Calculated properties

compound	case	theory	remark	BE(Al 2p3/2) relative to E_vac of the surface prior to adsorption (single-line experimental calibration) [eV]
clean α-Al2O3(0001) surface	surface Al atom (bonded to 3 O, and to F of the adsorbate; 0.5 Å above the adsorbate-free surface's top heavy atom; one of 2 alike) beside reacted WF6 (split into F4W (on Al and O) and 2 × F (on Al)), coverage 0.73 per nm²	PBEsol ΔSCF on r2SCAN+rVV10 geometries	its lab check passed, but had no case like this; its calibration, in a metal, may not carry over; other products may be lower	78.36